Relaxed structures from a DFT study of these cases:
- Si(NCO)4 adsorbed on a full inhibitor layer of (dimethylamino)trimethylsilane (bound by SiMe3(NMe2) → SiC5H14N* + ½ H2; 2.0 per nm²) on bare Mo(110)
- the reaction Si(NCO)4 → Si(NCO)3* + NCO* at a full inhibitor layer of (dimethylamino)trimethylsilane (bound by SiMe3(NMe2) → SiC5H14N* + ½ H2; 2.0 per nm²) on bare Mo(110)
- the reaction Si(NCO)4 → Si(NCO)4* (between the inhibitors) at a full inhibitor layer of (dimethylamino)trimethylsilane (bound by SiMe3(NMe2) → SiC5H14N* + ½ H2; 2.0 per nm²) on bare Mo(110)
- Si(NCO)4 adsorbed on a full inhibitor layer of (dimethylamino)trimethylsilane (bound by SiMe3(NMe2) → SiC5H14N* + ½ H2; 2.0 per nm²), less one molecule per cell, on bare Mo(110)
- the reaction Si(NCO)4 → Si(NCO)3* + NCO* at a full inhibitor layer of (dimethylamino)trimethylsilane (bound by SiMe3(NMe2) → SiC5H14N* + ½ H2; 2.0 per nm²), less one molecule per cell, on bare Mo(110)

They can include metastable forms and reference structures, such as a clean host or a free molecule. Learned potentials proposed many of the starting structures, and made any amorphous part.

A slab (C19H42Mo88N7O4Si4), relaxed in r2SCAN+rVV10 with the first 44 atoms held:
164
Lattice="12.9631 0 0 -6.1003 11.8623 0 0 0 30" pbc="T T F"
Mo 6.482 0 6
Mo 9.15 0.539 6
Mo 11.819 1.078 6
Mo 1.525 1.618 6
Mo 4.194 2.157 6
Mo 6.863 2.696 6
Mo 9.532 3.235 6
Mo -0.762 3.774 6
Mo 1.906 4.314 6
Mo 4.575 4.853 6
Mo 7.244 5.392 6
Mo -3.05 5.931 6
Mo -0.381 6.47 6
Mo 2.288 7.01 6
Mo 4.957 7.549 6
Mo 7.625 8.088 6
Mo -2.669 8.627 6
Mo 0 9.166 6
Mo 2.669 9.706 6
Mo 5.338 10.245 6
Mo -4.957 10.784 6
Mo -2.288 11.323 6
Mo 0 0 8.223
Mo 2.669 0.539 8.223
Mo 5.338 1.078 8.223
Mo 8.007 1.618 8.223
Mo 10.676 2.157 8.223
Mo 0.381 2.696 8.223
Mo 3.05 3.235 8.223
Mo 5.719 3.774 8.223
Mo 8.388 4.314 8.223
Mo -1.906 4.853 8.223
Mo 0.763 5.392 8.223
Mo 3.431 5.931 8.223
Mo 6.1 6.47 8.223
Mo 8.769 7.01 8.223
Mo -1.525 7.549 8.223
Mo 1.144 8.088 8.223
Mo 3.813 8.627 8.223
Mo 6.482 9.166 8.223
Mo -3.813 9.706 8.223
Mo -1.144 10.245 8.223
Mo 1.525 10.784 8.223
Mo 4.194 11.323 8.223
Mo -0.759 3.759 10.426
Mo 4.959 7.542 10.45
Mo 7.606 8.101 10.439
Mo 6.478 0.003 10.451
Mo 9.148 0.532 10.464
Mo 11.822 1.083 10.458
Mo 1.532 1.624 10.471
Mo 4.191 2.138 10.466
Mo 6.881 2.706 10.475
Mo 9.542 3.242 10.467
Mo 1.896 4.304 10.465
Mo 4.568 4.837 10.452
Mo 7.242 5.393 10.472
Mo 9.906 5.914 10.47
Mo -0.385 6.457 10.474
Mo 2.297 7.029 10.456
Mo -2.677 8.619 10.466
Mo 0 9.177 10.454
Mo 2.673 9.713 10.467
Mo 5.333 10.226 10.464
Mo -4.947 10.798 10.47
Mo -2.283 11.318 10.451
Mo 12.942 0.019 12.581
Mo 5.34 1.072 12.595
Mo 8.019 1.638 12.573
Mo 10.711 2.229 12.578
Mo 3.022 3.281 12.64
Mo 5.682 3.77 12.582
Mo -1.964 4.9 12.626
Mo 0.774 5.419 12.574
Mo 3.443 5.94 12.572
Mo 6.12 6.438 12.568
Mo 8.759 6.992 12.581
Mo -1.476 7.578 12.631
Mo 1.152 8.096 12.587
Mo 6.481 9.161 12.573
Mo -3.806 9.699 12.579
Mo -1.111 10.218 12.56
Mo 4.163 11.387 12.596
Mo 2.685 0.505 12.679
Mo 0.411 2.685 12.667
Mo 3.81 8.589 12.712
Mo 1.553 10.747 12.669
Mo 8.336 4.243 12.781
C -2.607 6.424 14.326
H -3.579 7.038 14.49
C 1.562 3.069 14.612
C 2.698 11.307 14.557
H 3.779 11.653 14.634
H 2.661 3.341 14.709
H -1.861 7.135 14.777
H 12.493 0.056 14.926
H 8.28 0.286 15.044
H 6.04 8.426 14.993
H 4.874 0.241 15.051
N 2.763 0.415 15.08
H 1.089 3.928 15.11
N 3.938 8.668 15.103
N 8.424 4.373 15.198
H 5.492 10.109 15.177
H -2.718 10.263 15.211
H -4.481 10.488 15.175
H -1.457 3.247 15.336
H 0.756 8.297 15.267
H 4.277 1.891 15.351
H 9.188 2.406 15.394
H 6.332 4.629 15.361
H 7.255 6.139 15.374
H 4.499 6.65 15.372
H 2.753 6.934 15.417
H 7.424 2.543 15.488
C 5.303 9.084 15.489
C 4.096 0.835 15.563
C -3.544 10.895 15.565
Si 1.473 1.544 15.669
C 7.249 5.104 15.728
Si 9.979 5.195 15.671
C 3.721 7.342 15.715
Si 2.704 9.859 15.719
C -0.12 0.58 15.828
C 8.369 3.015 15.779
H 12.034 1.256 16.111
C -1.675 3.958 16.136
C 1.089 8.983 16.053
H 0.303 9.74 16.156
H -0.755 4.513 16.34
H 4.193 0.649 16.641
H 5.46 9.001 16.572
H 6.853 11.695 16.621
H -3.561 10.852 16.665
H 7.245 5.088 16.825
H 3.776 7.412 16.813
H 8.428 3.048 16.878
H 1.148 8.424 16.993
H 11.01 3.424 17.05
H 8.975 7.005 17.108
C 9.662 6.168 17.25
H 4.192 11.068 17.347
C 3.296 10.445 17.409
C 1.88 1.949 17.466
O 1.236 5.538 17.488
H 2.824 2.485 17.566
H -2.345 6.58 17.587
C 2.331 5.257 17.766
O 6.577 1.085 17.888
H 1.086 2.583 17.875
H 2.503 11.051 17.857
C 6.048 2.111 18.043
N 3.475 4.994 18.008
H 1.931 1.051 18.09
N 5.506 3.175 18.148
H 9.277 5.542 18.061
H 3.503 9.621 18.099
O 6.723 7.882 18.573
C 6.293 6.826 18.807
Si 4.778 4.473 18.932
N 5.898 5.728 19.094
N 4.254 3.99 20.461
C 4.304 4.061 21.66
O 4.309 4.086 22.822

A slab (C19H42Mo88N7O4Si4), relaxed in r2SCAN+rVV10 with the first 44 atoms held:
164
Lattice="12.9631 0 0 -6.1003 11.8623 0 0 0 30" pbc="T T F"
Mo 6.482 0 6
Mo 9.15 0.539 6
Mo 11.819 1.078 6
Mo 1.525 1.618 6
Mo 4.194 2.157 6
Mo 6.863 2.696 6
Mo 9.532 3.235 6
Mo -0.762 3.774 6
Mo 1.906 4.314 6
Mo 4.575 4.853 6
Mo 7.244 5.392 6
Mo -3.05 5.931 6
Mo -0.381 6.47 6
Mo 2.288 7.01 6
Mo 4.957 7.549 6
Mo 7.625 8.088 6
Mo -2.669 8.627 6
Mo 0 9.166 6
Mo 2.669 9.706 6
Mo 5.338 10.245 6
Mo -4.957 10.784 6
Mo -2.288 11.323 6
Mo 0 0 8.223
Mo 2.669 0.539 8.223
Mo 5.338 1.078 8.223
Mo 8.007 1.618 8.223
Mo 10.676 2.157 8.223
Mo 0.381 2.696 8.223
Mo 3.05 3.235 8.223
Mo 5.719 3.774 8.223
Mo 8.388 4.314 8.223
Mo -1.906 4.853 8.223
Mo 0.763 5.392 8.223
Mo 3.431 5.931 8.223
Mo 6.1 6.47 8.223
Mo 8.769 7.01 8.223
Mo -1.525 7.549 8.223
Mo 1.144 8.088 8.223
Mo 3.813 8.627 8.223
Mo 6.482 9.166 8.223
Mo -3.813 9.706 8.223
Mo -1.144 10.245 8.223
Mo 1.525 10.784 8.223
Mo 4.194 11.323 8.223
Mo -0.759 3.76 10.422
Mo 4.959 7.542 10.449
Mo 7.606 8.1 10.441
Mo 6.479 0.005 10.452
Mo 9.148 0.535 10.464
Mo 11.825 1.086 10.457
Mo 1.533 1.625 10.471
Mo 4.191 2.14 10.468
Mo 6.88 2.706 10.476
Mo 9.543 3.243 10.469
Mo 1.895 4.304 10.468
Mo 4.568 4.837 10.453
Mo 7.241 5.393 10.472
Mo 9.906 5.915 10.47
Mo -0.386 6.458 10.473
Mo 2.298 7.028 10.455
Mo -2.677 8.619 10.466
Mo 0.001 9.179 10.452
Mo 2.673 9.712 10.466
Mo 5.333 10.224 10.46
Mo -4.948 10.797 10.47
Mo -2.284 11.319 10.451
Mo 12.941 0.02 12.578
Mo 5.339 1.072 12.596
Mo 8.023 1.637 12.58
Mo 10.719 2.234 12.579
Mo 3.022 3.279 12.647
Mo 5.683 3.769 12.585
Mo -1.961 4.899 12.625
Mo 0.773 5.422 12.571
Mo 3.443 5.94 12.573
Mo 6.117 6.44 12.571
Mo 8.757 6.989 12.58
Mo -1.473 7.58 12.63
Mo 1.155 8.102 12.586
Mo 6.478 9.162 12.571
Mo -3.806 9.697 12.58
Mo -1.11 10.216 12.558
Mo 4.166 11.389 12.585
Mo 2.683 0.503 12.677
Mo 0.416 2.685 12.672
Mo 3.804 8.594 12.715
Mo 1.55 10.745 12.665
Mo 8.336 4.242 12.782
C -2.6 6.419 14.322
H -3.574 7.032 14.486
C 2.697 11.363 14.532
C 1.574 3.034 14.632
H 3.78 11.712 14.603
H 2.671 3.312 14.73
H -1.854 7.129 14.774
H 12.375 0.193 14.925
H 4.853 0.168 15.038
H 8.283 0.346 15.018
H 6.037 8.45 14.986
N 2.745 0.364 15.078
H 1.087 3.89 15.118
N 3.941 8.724 15.098
H 5.513 10.146 15.135
H -4.529 10.457 15.132
N 8.419 4.388 15.199
H -2.768 10.201 15.169
H -1.498 3.201 15.333
H 0.746 8.382 15.314
H 4.274 1.815 15.384
H 9.165 2.416 15.405
H 6.33 4.672 15.363
H 7.275 6.17 15.368
H 4.488 6.706 15.388
H 2.746 7.005 15.425
H 7.402 2.568 15.491
C 5.312 9.13 15.471
C -3.585 10.839 15.534
C 4.083 0.755 15.569
Si 1.473 1.507 15.684
C 7.255 5.137 15.725
Si 9.985 5.19 15.668
C 3.715 7.407 15.723
Si 2.716 9.929 15.714
C 8.349 3.033 15.784
C -0.142 0.585 15.85
C -1.687 3.931 16.123
C 1.1 9.071 16.087
H 0.328 9.841 16.194
H 12.078 1.271 16.266
H -0.753 4.47 16.298
H 4.182 0.539 16.641
H 5.474 9.067 16.554
H -3.607 10.77 16.633
H 6.841 11.619 16.555
H 7.255 5.125 16.823
H 3.766 7.488 16.821
H 8.407 3.071 16.884
H 1.168 8.526 17.033
H 11.004 3.42 17.052
H 9.011 7.004 17.119
O 1.184 5.609 17.247
C 9.692 6.162 17.251
H 4.234 11.16 17.294
C 2.27 5.24 17.441
C 3.339 10.541 17.383
C 1.896 1.867 17.492
H 2.884 2.312 17.602
N 3.405 4.871 17.588
H -2.307 6.564 17.579
O 6.592 1.063 17.83
H 2.555 11.156 17.835
C 6.038 2.083 17.933
H 1.157 2.564 17.903
N 5.48 3.143 17.987
H 1.858 0.961 18.104
H 9.311 5.538 18.065
H 3.557 9.728 18.083
O 6.673 7.738 18.505
Si 4.594 4.393 18.687
C 6.14 6.728 18.734
N 5.617 5.688 19.03
N 3.912 3.891 20.151
C 3.112 3.149 20.662
O 2.36 2.464 21.223

A slab (C19H42Mo88N7O4Si4), relaxed in r2SCAN+rVV10 with the first 44 atoms held:
164
Lattice="12.9631 0 0 -6.1003 11.8623 0 0 0 30" pbc="T T F"
Mo 6.482 0 6
Mo 9.15 0.539 6
Mo 11.819 1.078 6
Mo 1.525 1.618 6
Mo 4.194 2.157 6
Mo 6.863 2.696 6
Mo 9.532 3.235 6
Mo -0.762 3.774 6
Mo 1.906 4.314 6
Mo 4.575 4.853 6
Mo 7.244 5.392 6
Mo -3.05 5.931 6
Mo -0.381 6.47 6
Mo 2.288 7.01 6
Mo 4.957 7.549 6
Mo 7.625 8.088 6
Mo -2.669 8.627 6
Mo 0 9.166 6
Mo 2.669 9.706 6
Mo 5.338 10.245 6
Mo -4.957 10.784 6
Mo -2.288 11.323 6
Mo 0 0 8.223
Mo 2.669 0.539 8.223
Mo 5.338 1.078 8.223
Mo 8.007 1.618 8.223
Mo 10.676 2.157 8.223
Mo 0.381 2.696 8.223
Mo 3.05 3.235 8.223
Mo 5.719 3.774 8.223
Mo 8.388 4.314 8.223
Mo -1.906 4.853 8.223
Mo 0.763 5.392 8.223
Mo 3.431 5.931 8.223
Mo 6.1 6.47 8.223
Mo 8.769 7.01 8.223
Mo -1.525 7.549 8.223
Mo 1.144 8.088 8.223
Mo 3.813 8.627 8.223
Mo 6.482 9.166 8.223
Mo -3.813 9.706 8.223
Mo -1.144 10.245 8.223
Mo 1.525 10.784 8.223
Mo 4.194 11.323 8.223
Mo 6.874 2.658 10.421
Mo -0.783 3.747 10.424
Mo 4.554 4.872 10.426
Mo 2.278 7.048 10.428
Mo -0.002 9.188 10.447
Mo 9.171 0.524 10.467
Mo 11.832 1.066 10.451
Mo 1.524 1.629 10.454
Mo 4.175 2.137 10.458
Mo 9.546 3.231 10.478
Mo 1.909 4.326 10.466
Mo 7.256 5.4 10.46
Mo -3.045 5.933 10.468
Mo -0.389 6.458 10.458
Mo 4.958 7.539 10.47
Mo 7.629 8.097 10.48
Mo -2.686 8.626 10.478
Mo 2.671 9.715 10.453
Mo 5.349 10.216 10.471
Mo -4.947 10.796 10.486
Mo -2.288 11.304 10.467
Mo 0.367 11.859 10.45
Mo 5.699 3.75 12.449
Mo 0.744 5.437 12.541
Mo 7.916 1.599 12.585
Mo 0.392 2.716 12.57
Mo 8.458 4.282 12.631
Mo 3.475 5.972 12.636
Mo -1.466 7.589 12.57
Mo 1.156 8.123 12.555
Mo 6.496 9.128 12.587
Mo -1.14 10.293 12.583
Mo 4.153 11.331 12.569
Mo 2.629 0.613 12.695
Mo 5.284 1.089 12.719
Mo 10.745 2.16 12.707
Mo 2.973 3.268 12.741
Mo -1.928 4.944 12.671
Mo 6.21 6.427 12.654
Mo 8.783 6.937 12.656
Mo 3.774 8.548 12.732
Mo 1.544 10.768 12.665
Mo 6.787 11.801 12.663
Mo -3.833 9.706 12.763
C 4.604 4.888 14.02
C 1.87 2.135 14.182
C 9.342 2.735 14.183
N 8.038 2.999 14.382
C -2.368 6.408 14.388
H 0.759 2.24 14.461
O 3.417 4.493 14.49
N 5.817 4.534 14.5
H -1.717 7.332 14.546
C 2.708 11.298 14.542
H -3.418 6.795 14.609
H 3.815 11.541 14.62
H 6.037 11.658 14.664
O 10.248 2.222 14.917
N 5.693 1.631 15.046
H 0.48 5.93 14.986
H -1.706 10.588 15.022
Si -4.233 11.683 14.957
H 8.409 0.327 15.05
H 2.341 2.383 15.134
H 5.496 9.759 15.129
N -3.702 9.906 15.085
Si 6.55 3.187 15.204
H 5.779 8.008 15.209
H 0.647 8.392 15.181
N 3.767 8.566 15.156
H 2.483 6.886 15.381
H -1.892 8.871 15.417
C 6.872 11.789 15.397
H 1.326 4.443 15.482
H 4.198 6.568 15.648
C 5.148 8.828 15.572
H 7.434 9.021 15.59
C -2.32 9.857 15.57
Si 2.628 9.862 15.724
H -0.183 0.908 15.832
C 0.575 5.174 15.79
C 3.397 7.286 15.808
C 5.813 0.815 15.949
N -0.702 4.541 16.034
H 8.83 8.031 15.968
C 0.998 9.015 16.012
C -4.514 9.054 15.957
Si -2.052 5.624 16.094
H 0.227 9.756 16.211
H 6.669 11.044 16.169
H 8.505 5.281 16.328
H 9.336 3.726 16.487
C 2.518 0.485 16.629
H 3.53 0.885 16.601
H -2.251 10.098 16.638
H 0.203 2.8 16.742
C 9.39 4.782 16.736
H 0.973 5.709 16.671
H 5.251 8.888 16.666
O 5.926 0.043 16.809
N 6.658 3.298 16.909
H 3.274 7.418 16.892
H 1.091 8.383 16.9
H 1.868 1.29 16.974
C -0.595 3.492 17.031
H -4.507 9.429 16.991
H 11.439 2.926 17.092
H -0.887 7.651 17.074
H 4.126 11.051 17.34
C -1.682 6.964 17.36
C 3.206 10.465 17.405
H -3.61 11.567 17.395
H -2.565 7.559 17.603
H 9.353 4.881 17.824
H 2.431 11.121 17.812
C 6.614 4.034 17.859
H -0.338 3.874 18.034
H 3.359 9.659 18.127
H -1.37 6.464 18.284
O 6.581 4.697 18.817

A slab (C19H42Mo88N7O4Si4), relaxed in r2SCAN+rVV10 with the first 44 atoms held:
164
Lattice="12.9631 0 0 -6.1003 11.8623 0 0 0 30" pbc="T T F"
Mo 6.482 0 6
Mo 9.15 0.539 6
Mo 11.819 1.078 6
Mo 1.525 1.618 6
Mo 4.194 2.157 6
Mo 6.863 2.696 6
Mo 9.532 3.235 6
Mo -0.762 3.774 6
Mo 1.906 4.314 6
Mo 4.575 4.853 6
Mo 7.244 5.392 6
Mo -3.05 5.931 6
Mo -0.381 6.47 6
Mo 2.288 7.01 6
Mo 4.957 7.549 6
Mo 7.625 8.088 6
Mo -2.669 8.627 6
Mo 0 9.166 6
Mo 2.669 9.706 6
Mo 5.338 10.245 6
Mo -4.957 10.784 6
Mo -2.288 11.323 6
Mo 0 0 8.223
Mo 2.669 0.539 8.223
Mo 5.338 1.078 8.223
Mo 8.007 1.618 8.223
Mo 10.676 2.157 8.223
Mo 0.381 2.696 8.223
Mo 3.05 3.235 8.223
Mo 5.719 3.774 8.223
Mo 8.388 4.314 8.223
Mo -1.906 4.853 8.223
Mo 0.763 5.392 8.223
Mo 3.431 5.931 8.223
Mo 6.1 6.47 8.223
Mo 8.769 7.01 8.223
Mo -1.525 7.549 8.223
Mo 1.144 8.088 8.223
Mo 3.813 8.627 8.223
Mo 6.482 9.166 8.223
Mo -3.813 9.706 8.223
Mo -1.144 10.245 8.223
Mo 1.525 10.784 8.223
Mo 4.194 11.323 8.223
Mo 9.169 0.523 10.441
Mo 11.841 1.057 10.423
Mo 1.526 1.622 10.445
Mo -0.784 3.75 10.42
Mo 1.895 4.327 10.438
Mo 4.546 4.895 10.391
Mo 2.264 7.053 10.422
Mo 4.195 2.148 10.481
Mo 6.859 2.681 10.467
Mo 9.531 3.232 10.485
Mo 7.224 5.393 10.48
Mo 9.898 5.914 10.506
Mo -0.402 6.451 10.461
Mo 4.952 7.556 10.456
Mo 7.642 8.107 10.466
Mo -2.685 8.617 10.478
Mo -0.004 9.183 10.451
Mo 2.671 9.718 10.452
Mo 5.359 10.216 10.462
Mo -4.936 10.792 10.48
Mo -2.281 11.301 10.465
Mo 0.364 11.859 10.454
Mo 1.166 8.105 12.542
Mo 7.949 1.562 12.563
Mo 10.781 2.152 12.641
Mo 0.399 2.699 12.552
Mo 3.004 3.3 12.646
Mo 5.641 3.77 12.636
Mo 0.751 5.413 12.57
Mo 3.432 5.943 12.567
Mo 6.192 6.482 12.643
Mo -1.47 7.576 12.588
Mo 6.51 9.15 12.578
Mo -1.142 10.256 12.581
Mo 4.171 11.344 12.555
Mo 2.639 0.593 12.676
Mo 5.304 1.043 12.743
Mo -1.903 4.941 12.693
Mo 8.786 6.933 12.667
Mo 3.782 8.59 12.708
Mo 1.56 10.763 12.66
Mo 6.806 11.796 12.659
Mo 8.433 4.209 12.761
Mo -3.821 9.709 12.775
N 4.986 5.463 13.902
C 1.896 2.178 14.134
C 9.419 2.939 14.183
C 4.031 4.505 14.309
N 8.134 2.631 14.441
C -2.395 6.404 14.402
H 0.821 2.274 14.492
C 2.77 11.312 14.52
H -3.462 6.743 14.622
H -1.785 7.35 14.577
H 3.868 11.589 14.6
H 6.056 11.623 14.65
O 10.464 2.401 14.725
Si 6.468 2.894 14.748
H 8.438 0.336 15.003
H 2.461 2.483 15.02
H 0.459 6.013 14.966
H -1.683 10.673 15.017
Si -4.213 11.716 14.957
N 5.763 1.242 15.091
N 3.779 8.56 15.121
H 5.573 9.662 15.089
N -3.665 9.942 15.086
H 5.765 7.894 15.217
H 0.627 8.548 15.213
H 2.415 6.947 15.348
H 1.373 4.54 15.418
H -1.825 8.946 15.404
C 6.886 11.788 15.382
O 3.724 4.26 15.484
C 5.175 8.755 15.545
H 7.492 9.001 15.596
C -2.275 9.922 15.564
C 0.592 5.234 15.743
H 4.104 6.544 15.671
Si 2.7 9.895 15.717
H -0.196 0.904 15.81
C 3.341 7.304 15.788
N -0.665 4.555 15.98
H -4.04 8.072 16.001
C -4.458 9.079 15.969
C 1.025 9.15 16.038
Si -2.045 5.598 16.101
C 5.882 0.719 16.182
H 0.308 9.944 16.24
H 6.7 11.04 16.156
N 6.389 3.614 16.319
H 3.542 0.994 16.521
H 9.274 3.712 16.495
H 8.537 5.309 16.536
C 2.546 0.563 16.596
H 0.302 2.831 16.649
H 0.983 5.755 16.635
H 5.27 8.831 16.637
H -2.207 10.158 16.633
C 6.047 4.64 16.845
C 9.431 4.741 16.805
H 1.886 1.363 16.932
H 3.203 7.46 16.866
H 1.081 8.524 16.932
H -1.43 2.893 17.008
C -0.518 3.488 16.954
H -0.879 7.649 17.015
H -4.471 9.472 16.995
O 5.99 0.21 17.227
C -1.65 6.954 17.343
H 4.275 11.044 17.289
O 5.786 5.617 17.434
C 3.335 10.493 17.376
H -3.542 11.666 17.384
H -2.532 7.537 17.618
H 2.591 11.181 17.788
H 9.503 4.757 17.896
H -0.269 3.857 17.963
H 3.472 9.688 18.103
H -1.289 6.471 18.258

A slab (C14H28Mo88N6O4Si3), relaxed in r2SCAN+rVV10 with the first 44 atoms held:
143
Lattice="12.9631 0 0 -6.1003 11.8623 0 0 0 25" pbc="T T F"
Mo 6.482 0 6
Mo 9.15 0.539 6
Mo 11.819 1.078 6
Mo 1.525 1.618 6
Mo 4.194 2.157 6
Mo 6.863 2.696 6
Mo 9.532 3.235 6
Mo -0.762 3.774 6
Mo 1.906 4.314 6
Mo 4.575 4.853 6
Mo 7.244 5.392 6
Mo -3.05 5.931 6
Mo -0.381 6.47 6
Mo 2.288 7.01 6
Mo 4.957 7.549 6
Mo 7.625 8.088 6
Mo -2.669 8.627 6
Mo 0 9.166 6
Mo 2.669 9.706 6
Mo 5.338 10.245 6
Mo -4.957 10.784 6
Mo -2.288 11.323 6
Mo 0 0 8.223
Mo 2.669 0.539 8.223
Mo 5.338 1.078 8.223
Mo 8.007 1.618 8.223
Mo 10.676 2.157 8.223
Mo 0.381 2.696 8.223
Mo 3.05 3.235 8.223
Mo 5.719 3.774 8.223
Mo 8.388 4.314 8.223
Mo -1.906 4.853 8.223
Mo 0.763 5.392 8.223
Mo 3.431 5.931 8.223
Mo 6.1 6.47 8.223
Mo 8.769 7.01 8.223
Mo -1.525 7.549 8.223
Mo 1.144 8.088 8.223
Mo 3.813 8.627 8.223
Mo 6.482 9.166 8.223
Mo -3.813 9.706 8.223
Mo -1.144 10.245 8.223
Mo 1.525 10.784 8.223
Mo 4.194 11.323 8.223
Mo 6.478 0.028 10.443
Mo -0.745 3.771 10.441
Mo 4.605 4.817 10.423
Mo 7.612 8.098 10.417
Mo -0.026 9.177 10.405
Mo 2.684 9.673 10.429
Mo 9.149 0.528 10.465
Mo 11.827 1.098 10.453
Mo 1.544 1.632 10.468
Mo 4.181 2.141 10.474
Mo 6.893 2.704 10.489
Mo 9.54 3.23 10.467
Mo 1.903 4.314 10.497
Mo 7.251 5.403 10.468
Mo 9.886 5.916 10.468
Mo -0.399 6.459 10.456
Mo 2.283 6.994 10.453
Mo 4.976 7.536 10.481
Mo -2.683 8.613 10.46
Mo 5.32 10.239 10.47
Mo -4.95 10.784 10.481
Mo -2.285 11.331 10.456
Mo 0.006 0.079 12.545
Mo 1.067 8.08 12.547
Mo -1.169 10.202 12.532
Mo 5.339 1.054 12.637
Mo 10.668 2.165 12.589
Mo 3.036 3.285 12.648
Mo 5.692 3.817 12.553
Mo -1.916 4.849 12.589
Mo 3.421 5.934 12.643
Mo 6.095 6.485 12.577
Mo 8.813 6.95 12.608
Mo -1.532 7.597 12.609
Mo -3.791 9.701 12.585
Mo 1.49 10.771 12.552
Mo 4.273 11.38 12.646
Mo 2.707 0.506 12.715
Mo 8.037 1.676 12.651
Mo 0.431 2.683 12.695
Mo 0.711 5.403 12.744
Mo 3.718 8.644 12.683
Mo 6.511 9.126 12.694
Mo 8.321 4.266 12.805
C 2.149 6.674 14.216
C 5.21 9.833 14.196
C 1.113 11.843 14.241
C -2.627 6.402 14.323
N 2.262 8.075 14.329
N 3.923 10.153 14.383
O 6.768 1.174 14.512
H -1.963 5.474 14.509
C 1.631 3.015 14.61
H 2.73 3.281 14.719
O 1.178 6.032 14.797
H -1.969 7.187 14.783
H 12.304 0.344 15.039
O 6.138 9.433 14.961
H -3.161 10.05 15.032
N 1.369 10.81 15.004
N 2.634 0.278 15.095
H 1.181 3.885 15.105
N 8.418 4.344 15.186
Si 2.485 9.561 15.192
H -4.88 10.543 15.176
H -1.42 11.628 15.216
H 4.35 1.499 15.404
H 8.872 2.282 15.395
H 10.286 3.344 15.399
H 6.374 4.921 15.365
H 6.921 7.198 15.359
H 6.684 3.177 15.505
C -3.863 10.774 15.489
C 3.992 0.498 15.647
Si 1.485 1.54 15.725
C 9.254 3.244 15.741
Si 9.1 5.964 15.668
C 7.056 4.17 15.762
C -0.217 0.805 15.929
C 7.735 7.148 16.082
H 8.14 8.161 16.142
H 12.065 1.614 16.215
H -3.791 10.636 16.578
H 12.738 0.058 16.729
H 4 0.368 16.736
H 9.23 3.255 16.837
N 2.76 9.249 16.845
H 7.082 4.252 16.857
H -1.973 5.153 17.118
H 7.315 6.901 17.062
C -2.869 5.763 17.246
C 2.016 2.016 17.461
H 2.974 2.537 17.485
H -2.543 6.758 17.564
C 3.42 8.565 17.583
H 1.266 2.697 17.872
H 2.075 1.156 18.133
H 9.502 5.343 18.063
O 4.027 7.937 18.357
